DFT results

PbSiTe3 (Cmc21); r2SCAN+rVV10; mass density: 5.74 g cm⁻³; formation energy with respect to competing phases: 104 meV/atom; cohesive energy per atom: 3.23 eV/atom
Li2CN2 (I4/mmm); DD-r2SCANH; offset of the lowest direct gap above the band gap computed with DD-r²SCANH: 0.00 eV